delafossite CuCoO2 (R-3m) by r2SCAN+U → density ρ 6.52 g/cc, signed distance to the hull of all other phases (positive above) -16 meV per atom
Ta2Zn3Al14Ge (R-3m, rhombohedral) by GGA-PBEsol → density ρ 5.27 g/cc, signed distance to the hull of all other phases (positive above) 103 meV per atom, N(EF) 0.40 per eV per atom
Mn2Al3 (P4132) by r²SCAN → density ρ 4.54 g/cc, signed distance to the hull of all other phases (positive above) 92 meV per atom, cohesive energy 3.65 eV atom⁻¹, N(EF) 0.42 per eV per atom
Ge18Si5 (I-43m, cubic) by r²SCAN → density ρ 4.31 g/cc, cohesive energy 3.95 eV atom⁻¹